DFT results

TPSSh gives monoclinic MgVI₄ [C2/m] (ferromagnetic alignment) a max. atomic spin moment m_s of 2.658 μ_B. hybrid DFT (HSE06) predicts that Sr2AuSn [Amm2] (remark: without LO-TO splitting) has a maximum zone-center phonon frequency (no LO-TO splitting) of 145 cm-1.